First-principles data

BN in F-43m, cubic, Si–vacancy defect pair (Si_B–v_B), charge state -1, total spin 1/2, point group approx. Cs; PBEsol on HSE06 geometries; combined contribution of all boron atoms to the net spin magnetisation: 0.02 electrons; combined contribution of all nitrogen atoms to the net spin magnetisation: 0.98 electrons; combined contribution of all silicon atoms to the net spin magnetisation: 0.00 electrons